Simulation summary

SevenNet-l3i5 (machine-learned potential) run on Cu12AlZnBi2 in P-6m2 finished: bulk elastic modulus = 90 GPa
DFT-PBE run on Co3Sn2S2 in R-3m, neutral Co vacancy, 28-atom cell finished: net spin magnetisation per cell = 0.998 μ_B, largest atomic spin magnetic moment = 0.181 μ_B